Simulation summary

compound & symmetry & case & method & E$_{surf}$ [J/m2] \\
\hline
Zr$_8$Ga$_4$CN$_3$ & P$\bar{3}$m1 & (01$\bar{1}$2) face & DFT-r2SCAN & 1.7 \\
CdTa$_2$O$_6$ & Pbcn & (311) face & r2SCAN+rVV10 & 1.3 \\